* the reaction Al(CH3)2Cl* + RhCl(CO)2* → Al(CH3)2Cl2* + Rh(CO)2* on Al/Rh-terminated RhAl(110): harmonic transition-state theory on rev-vdW-DF2 (remark: this method missed its lab check on barriers; close to its periodic image, so may depend on the cell's size; only an estimate, as no saddle converged; further bonds break past the saddle) lg(k<sub>f</sub>/s⁻¹) at 200 °C, site-normalised, unit coverages 5.4, lg(k<sub>f</sub>/s⁻¹) at 300 °C, site-normalised, unit coverages 6.6, lg(k<sub>f</sub>/s⁻¹) at 400 °C, site-normalised, unit coverages 7.4, log10(k<sub>rev</sub>/s⁻¹) at 300 °C, per site at unit coverages 2.6
* surface reaction cyclo[C(CHCH<sub>3</sub>)CHCHCHCH](ads) → cyclo[C(CHCH<sub>3</sub>)CCHCHCH](ads) + H(ads) on NiSi(111) with mixed Ni/Si termination: harmonic transition-state theory on optB88-vdW//rev-vdW-DF2 (remark: the same calculation in rev-vdW-DF2 missed its lab check on barriers; the surface itself rearranges) log10 k<sub>fwd</sub> (s⁻¹) at 200 °C -5.8, log10 k<sub>fwd</sub> (s⁻¹) at 300 °C -2.7, log10 k<sub>fwd</sub> (s⁻¹) at 400 °C -0.5, log10(k<sub>rev</sub>/s⁻¹) at 300 °C, per site at unit coverages -5.5, log10 of the fraction of gas-phase collisions with the surface that lead to reaction at 300 °C -1.5
* surface decomposition of SiHI<sub>2</sub>* to SiI<sub>2</sub>* + H* on the Si termination of Mo<sub>3</sub>Si(110): harmonic transition-state theory on RPBE//rev-vdW-DF2 log10 k<sub>fwd</sub> (s⁻¹) at 200 °C 8.4, log10 k<sub>fwd</sub> (s⁻¹) at 300 °C 9.2, log10 k<sub>fwd</sub> (s⁻¹) at 400 °C 9.8, log10(k<sub>rev</sub>/s⁻¹) at 300 °C, per site at unit coverages 11.9
* CCHCHCCHC* → CHCCHCHC* + C* on Rh(111): harmonic transition-state theory on RPBE//rev-vdW-DF2 log10 k<sub>fwd</sub> (s⁻¹) at 200 °C 1.5, log10 k<sub>fwd</sub> (s⁻¹) at 300 °C 3.6, log10 k<sub>fwd</sub> (s⁻¹) at 400 °C 5.1, log10(k<sub>rev</sub>/s⁻¹) at 300 °C, per site at unit coverages 3.3